| compound | system | method | remark | result |
|---|---|---|---|---|
| bare (0001) face of ruthenium | reaction Hf(NMe2)4 → Hf(NMe2)3* + NMe2* (Hf(NMe2)4 = tetrakis(dimethylamido)hafnium) at a full inhibitor layer of ethanol (bound by EtOH → C2H5O* + ½ H2; 5.7 per nm²), less one molecule per cell,, 1.57 nm² supercell | r2SCAN+rVV10 | an unconfirmed saddle; the inhibitors move aside, over an unknown barrier | r‡(Hf–N) for the reacting atoms 2.78 Å; r‡(N–Ru) for the reacting atoms 2.17 Å |
| bare W(110) | reaction [C5H14NSi]* + HfI4 → I* + [C5H14NSi]HfI3* at a full inhibitor layer of (dimethylamino)trimethylsilane (bound by SiMe3(NMe2) → SiC5H14N* + ½ H2; 2.0 per nm²), 1.48 nm² cell | r2SCAN+rVV10 | - | r‡(Hf–N) for the reacting atoms 2.83 Å; r‡(Hf–I) for the reacting atoms 3.00 Å; r‡(I–W) for the reacting atoms 2.91 Å |
| bare Cu(111) | reaction Hf(NMe2)4 → Hf(NMe2)3* + NMe2* (Hf(NMe2)4 = tetrakis(dimethylamido)hafnium) at a full inhibitor layer of methanethiol (bound by MeSH → CH3S* + ½ H2; 6.1 per nm²), 1.48 nm² cell | r2SCAN+rVV10 | a surface atom is drawn up, over an unknown barrier; an unconfirmed saddle | r‡(Hf–N) for the reacting atoms 3.35 Å; r‡(N–Cu) for the reacting atoms 2.02 Å |